DFT results

| crystal | space group | system | method | computed band gap [eV] | experiment |
|---|---|---|---|---|---|
| HfZr2MoN4 | C2, monoclinic | - | HSE06 | 0.00 | - |
| CaH2 | Fm-3m, cubic | -1% biaxial strain in the (001) plane | PBEsol | 0.00 | - |
| WO3 | Pm-3m | - | r2SCAN0 | 2.64 | WO3 (P21/c): band gap 2.8 eV (n-type) |
| Bi2O2ClBr | - | two-dimensional structure | r²SCAN | 2.95 | - |
| vysotskite (PdS) | P42/m | - | HSE06 | 0.88 | band gap 1.6 eV |
| Ta3NbO10 | Cm, monoclinic | +1.6% biaxial strain in the (001) plane | HSE06 | 3.21 | - |
| Ru3Al2Si | Cmmm, orthorhombic | - | HSE06 | 0.00 | - |
| In7P6Sb | Cm | - | HSE06 | 0.82 | - |